First-principles data

According to PET-OMat-S (machine-learned potential), KTiPBr (R3m) has a K_0 of 35 GPa.
At the PBE level, Al4As3P (P-43m) shows a ρ of 3.306 g/cm3, a mean NN distance of 2.434 angstrom, a lattice constant a of 5.674 angstrom, a mean interatomic distance between arsenic and its 4 nearest neighbouring atoms of 2.472 angstrom and a mean interatomic distance between phosphorus and its 4 nearest neighbouring atoms of 2.411 angstrom.